Calculated properties

Task: estimate the a dielectric-dependent hybrid + SOC result for a β-(In0.25Ga0.75)2O3/β-Al0.75In0.5Ga0.75O3 heterostructure, coherently strained to (−201)-oriented β-Al0.75In0.5Ga0.75O3 (remark: this method failed a lab check: barrier for holes).
Answer: valence band offset Ev(first layer) − Ev(second layer) 0.051 eV

Q: What does r2SCAN meta-GGA give for Mo in W at 800 K?
A: The free energy of grain boundary segregation is -0.165 eV, the minimum segregation energy is -0.238 eV and the solute-induced volume change ΔV per solute atom is -0.259 Å3.

Task: estimate the r²SCAN with HSE06 band edges result for Si(110) with an IrSi overlayer, with segregated Zn (remark: this method failed its lab check).
Answer: Schottky barrier Φn 0.67 eV and Schottky barrier Φp 0.45 eV

Q: What does r²SCAN+rVV10 give for the Al(001)/zinc blende-structured SiC(110) interface?
A: The film–substrate separation is 1.98 angstrom.

Task: estimate the r²SCAN+rVV10 result for P63/mmc Ti(0001) on Fm-3m ZrO2(110).
Answer: closest atomic contact across the interface 1.98 angstrom and interface dipole Δ 2.74 eV

Task: estimate the r²SCAN+rVV10 result for Fm-3m Rb2S(110) deposited on Pa-3 PtP2(110).
Answer: interface separation energy 0.86 J/m², closest atomic contact across the interface 2.12 angstrom and interface dipole Δ -3.38 eV

Q: What does r²SCAN with HSE06 band edges give for AlN(0001) with a NiZn overlayer (remark: this method failed its lab check)?
A: The Schottky barrier Φn is 2.21 eV and the Schottky barrier Φp is 3.40 eV.

Q: What does r²SCAN+rVV10 give for Pm-3m LaPd3(100) on Fm-3m SnTe(100) (remark: this method failed a lab check: work of separation)?
A: The interface separation energy is 1.89 J/m².

Task: estimate the HSE06 + SOC result for a Hg0.3125Mg0.6875S0.625Te0.375/AlGaSb (Al fraction 0.375) heterostructure, coherently strained to (110)-oriented GaSb (remark: this method failed a lab check: barrier for electrons).
Answer: conduction band offset Ec(second layer) − Ec(first layer) 0.806 eV

Q: What does HSE06 + SOC give for a SiGe (Ge fraction 0.875)/Al0.375Ga0.625As0.5625P0.4375 heterostructure, coherently strained to (110)-oriented Ge (remark: this method failed a lab check: barrier for electrons)?
A: The conduction band offset Ec(second layer) − Ec(first layer) is 0.308 eV.

Task: estimate the r²SCAN+rVV10 result for P-31m Ta2N(11-2-1) deposited on Fm-3m PbS(110) (remark: this method failed a lab check: work of separation).
Answer: interface separation energy 2.14 J/m²

Task: estimate the HSE06 + SOC result for In0.0625Ga0.9375As/In0.4375Ga0.5625As0.25P0.75 on AlAs0.9375Sb0.0625(110).
Answer: conduction band offset Ec(second layer) − Ec(first layer) 0.150 eV, valence band offset Ev(first layer) − Ev(second layer) 0.329 eV, calculated band gap Eg of the first layer 1.118 eV and calculated band gap Eg of the second layer 1.596 eV

Task: estimate the r²SCAN+rVV10 result for Pbcn V2C(110) deposited on F-43m ZnTe(110).
Answer: closest atomic contact across the interface 2.50 angstrom and interface dipole Δ -0.60 eV

Q: What does r²SCAN+rVV10 give for Co(0001) on BaF2(111) (fluorite structure)?
A: The film–substrate separation is 2.29 angstrom.

Task: estimate the r²SCAN+rVV10 with HSE06 band edges result for a HfS2/MoS2 van der Waals heterostructure.
Answer: conduction band offset Ec(top layer) − Ec(bottom layer) -0.696 eV

Task: estimate the r2SCAN meta-GGA result for BP(110) with a NbRh overlayer.
Answer: γ_int 1.06 J/m²